DFT results

With r²SCAN, we obtain for the chlorine–nitrogen complex (Cl(O)–N(O)) in Cu2O (copper(I) oxide) (space group Pn-3m, cubic) (charge state 0) (remark: such values missed their lab check, which had only other elements) an initial-state Cu 2p core-level shift ΔE_B with respect to the perfect crystal for the atom at 1.0 Å from the defect centre of 0.06 eV, an initial-state Cu 2p core-level shift ΔE_B with respect to the perfect crystal for the atom at 2.3 Å from the defect centre of 0.10 eV, an initial-state Cu 2p core-level shift ΔE_B with respect to the perfect crystal for the atom at 2.4 Å from the defect centre of 0.11 eV, an initial-state Cu 2p core-level shift ΔE_B with respect to the perfect crystal for the atom at 2.5 Å from the defect centre of 0.05 eV, a Cu 2p binding-energy shift from the defect-free crystal in the initial-state approximation (average of 2 atoms 3.1 Å from the defect center) of -0.04 eV and an initial-state Cu 2p core-level shift ΔE_B with respect to the perfect crystal for the atom at 3.3 Å from the defect centre of -0.04 eV.